Computed values

At the r²SCAN+rVV10 level, neutral Bi on the Ba site in Ba₄BiP (P4/mmm) (24-atom cell, from the pure elements) shows a formation energy E_f of 0.38 eV.

At the r2SCAN level, a neutral Cu vacancy (site 2 of 3) in Sr2Cu4AsSb3 (P-4m2) (30-atom cell) shows an electronic density of states near the Fermi level (within about 0.4 eV) of 0.329 states/eV per atom.